First-principles data

At the HISS level, a Ga dangling bond (backed by three N) near the interface of Al2O3 on Al0.25Ga0.75N(0001) (0.9 Å into the Al0.25Ga0.75N from interface 1, the Ga face, (0001), of Al0.25Ga0.75N against Al2O3, total charge 0, reaction: Ga• + HF → Ga-F + H) (remark: one path at one site in one model; not checked against measurements) shows a reaction energy from separated reactants to separated products of 0.27 eV.